Calculated properties

crystal & space group & system & experiment & method & remark & result \\
\hline
Si$_{2}$Sn & Fm$\bar{3}$m, cubic & - & - & PBEsol & - & electronic density of states near the Fermi level (within about 0.2 eV) 0.601 states/eV per atom; Fermi velocity averaged over the Fermi surface 10.87 10⁵ m/s; total energy with respect to the P3m1 structure 542.8 meV per atom \\
LaTaTe & P4/nmm, tetragonal & at 4 gigapascals & - & PBE & - & electronic density of states near the Fermi level (within about 0.2 eV) 1.510 states/eV per atom \\
Cd3BiNAs2 & P-6m2 & at 4.5 GPa & - & PBE & - & electronic density of states near the Fermi level (within about 0.2 eV) 0.252 states/eV per atom \\
Bi2TiAlO6 & I4/m & at 3 GPa & - & PBEsol & doubtful & electronic density of states near the Fermi level (within about 0.2 eV) 0.327 states/eV per atom \\
AlTa$_{2}$Zr$_{3}$ & R32, rhombohedral & - & - & WC & - & electronic density of states near the Fermi level (within about 0.2 eV) 1.079 states/eV per atom \\
WSiO4 & I-4m2 & - & - & r²SCAN & - & electronic density of states near the Fermi level (within about 0.2 eV) 0.463 states/eV per atom \\
LaPd$_{2}$Si$_{2}$ & I4/mmm, tetragonal & in the unit cell of LaMn$_{2}$Si$_{2}$ & - & PBE & - & electronic density of states near the Fermi level (within about 0.2 eV) 0.711 states/eV per atom; intraband plasma frequency ω$_{p}$ (isotropic average) 4.677 eV; basal-plane Drude plasma energy ħω_p 3.999 eV; bare c-axis plasma frequency ω$_{p}$,c 5.801 eV; direction-averaged resistivity scaling figure of merit (ρ$_{0λ}$) 11.40 10⁻¹⁶ Ω m²; ab-plane ρ × λ 12.62 10⁻¹⁶ Ω m² \\
TiS2 & P-3m1 & +2.4% uniaxial strain along [1-100] & - & AM05 & doubtful & electronic density of states near the Fermi level (within about 0.2 eV) 0.179 states/eV per atom \\
LuO$_{6}$ScTi$_{2}$ & P$\bar{3}$m1, trigonal & biaxially strained by +0.8% in the (10$\bar{1}$0) plane & - & PBE & - & electronic density of states near the Fermi level (within about 0.2 eV) 0.463 states/eV per atom; near-E$_{F}$ spin polarization 58.43 %; maximum site-projected spin moment 0.459 Bohr magnetons; strain energy E$_{s}$ 1.251 meV per atom; average of the two in-plane principal stresses (tension taken as positive) 2.216 GPa \\
Sn3CGe2 & I-4m2 & +2.25% biaxial strain in the (001) plane, other dimensions held & - & r2SCAN+rVV10 & - & electronic density of states near the Fermi level (within about 0.2 eV) 0.152 states/eV per atom \\
CoPd$_{2}$Si$_{6}$ & Immm, orthorhombic & at 2.5 gigapascals & - & WC & - & electronic density of states near the Fermi level (within about 0.2 eV) 0.205 states/eV per atom \\
NiSe$_{2}$Zn & R$\bar{3}$m, rhombohedral & biaxially strained by -0.8% in the (0001) plane & - & PBE & - & electronic density of states near the Fermi level (within about 0.2 eV) 0.613 states/eV per atom; Fermi velocity averaged over the Fermi surface 5.014 10⁵ m/s; strain energy E$_{s}$ 0.877 meV per atom; average of the two in-plane principal stresses (tension taken as positive) -1.066 GPa \\
CuO$_{4}$Sn$_{3}$ & P4mm, tetragonal & biaxially strained by +0.8% in the (001) plane & - & r2SCAN+D3(BJ) & - & electronic density of states near the Fermi level (within about 0.2 eV) 0.202 states/eV per atom; strain energy E$_{s}$ 1.307 meV per atom; average of the two in-plane principal stresses (tension taken as positive) 1.738 GPa \\
Ta5C3Si2 & C2/m & at 3 GPa & - & r²SCAN & - & electronic density of states near the Fermi level (within about 0.2 eV) 0.375 states/eV per atom \\
Ir$_{2}$Sc & Fd$\bar{3}$m, cubic & in the unit cell of ScNi$_{2}$ & - & PBE+rVV10L & - & electronic density of states near the Fermi level (within about 0.2 eV) 0.533 states/eV per atom \\
Nb3ZrCN3 & Pm & +2.4% biaxial strain in the (001) plane, other dimensions held & - & PBE & - & electronic density of states near the Fermi level (within about 0.2 eV) 0.424 states/eV per atom \\
TaWTe8 & P422 & -1% uniaxial strain along [001] & - & r²SCAN & - & electronic density of states near the Fermi level (within about 0.2 eV) 0.315 states/eV per atom \\
NbS$_{4}$W & Cm, monoclinic & biaxially strained by +2.4% in the (100) plane & - & PBEsol+SOC & - & electronic density of states near the Fermi level (within about 0.2 eV) 0.432 states/eV per atom \\
Sn$_{4}$CdPdY$_{2}$ & No. 123 & - & - & LDA & - & electronic density of states near the Fermi level (within about 0.2 eV) 0.455 states/eV per atom \\
CoNiRu$_{2}$ & Pmmm, orthorhombic & - & - & r²SCAN & - & electronic density of states near the Fermi level (within about 0.2 eV) 1.128 states/eV per atom; Fermi velocity averaged over the Fermi surface 3.452 10⁵ m/s; near-E$_{F}$ spin polarization -9.28 %; maximum site-projected spin moment 1.657 Bohr magnetons \\
Al$_{2}$NiRu & P4/mmm, tetragonal & biaxially strained by +1.6% in the (001) plane, cell otherwise fixed & - & PBE & - & electronic density of states near the Fermi level (within about 0.2 eV) 0.350 states/eV per atom; Fermi velocity averaged over the Fermi surface 5.295 10⁵ m/s; strain energy E$_{s}$ 7.732 meV per atom; average of the two in-plane principal stresses (tension taken as positive) 6.014 GPa \\
Mo$_{3}$Pt$_{2}$RuSi$_{3}$ & P3m1, trigonal & - & - & PBE & - & electronic density of states near the Fermi level (within about 0.2 eV) 0.389 states/eV per atom \\
Ge$_{2}$Ni$_{3}$PdSi$_{2}$ & Pm, monoclinic & - & - & PW91 & - & electronic density of states near the Fermi level (within about 0.2 eV) 0.277 states/eV per atom \\
GeS$_{2}$Zn & R$\bar{3}$m, rhombohedral & - & - & PBE & - & electronic density of states near the Fermi level (within about 0.2 eV) 0.057 states/eV per atom \\
rock salt HgTe & - & - & - & WC & - & electronic density of states near the Fermi level (within about 0.2 eV) 0.564 states/eV per atom; Fermi velocity averaged over the Fermi surface 8.458 10⁵ m/s \\
FNiPSn & P4/mmm, tetragonal & at 4 gigapascals & - & TPSS & - & electronic density of states near the Fermi level (within about 0.2 eV) 0.933 states/eV per atom; Fermi velocity averaged over the Fermi surface 2.436 10⁵ m/s; near-E$_{F}$ spin polarization -80.47 %; maximum site-projected spin moment 0.734 Bohr magnetons \\
B20 MnSi & - & - & ordered moment 0.4 μB (cubic B20, for Mn, helimagnetic ordered state) & AM05 & - & electronic density of states near the Fermi level (within about 0.2 eV) 0.754 states/eV per atom; near-E$_{F}$ spin polarization -25.91 %; maximum site-projected spin moment 0.841 Bohr magnetons \\
C$_{2}$Ge$_{2}$PbSi$_{3}$ & Cmm2, orthorhombic & - & - & LDA & - & electronic density of states near the Fermi level (within about 0.2 eV) 0.278 states/eV per atom \\
cubic MoC & Fm-3m & - & - & PBEsol & - & electronic density of states near the Fermi level (within about 0.2 eV) 0.616 states/eV per atom; Fermi velocity averaged over the Fermi surface 6.029 10⁵ m/s; VRH shear modulus G 173.2 GPa; polycrystalline Young's modulus (Hill) 448.1 GPa; stiffness matrix element C11 729.0 GPa; stiffness matrix element C12 178.8 GPa \\
CuInS$_{2}$ & C2/m, monoclinic & - & - & PBE & - & electronic density of states near the Fermi level (within about 0.2 eV) 0.291 states/eV per atom; Fermi velocity averaged over the Fermi surface 3.870 10⁵ m/s \\
AuGeMg$_{2}$ & F$\bar{4}$3m, cubic & in the unit cell of Mg$_{2}$CuGe & - & AM05 & - & electronic density of states near the Fermi level (within about 0.2 eV) 0.497 states/eV per atom; Fermi velocity averaged over the Fermi surface 7.984 10⁵ m/s \\
TiPtS2Se2 & P3m1 & - & - & PBE+D3(BJ) & - & electronic density of states near the Fermi level (within about 0.2 eV) 0.350 states/eV per atom \\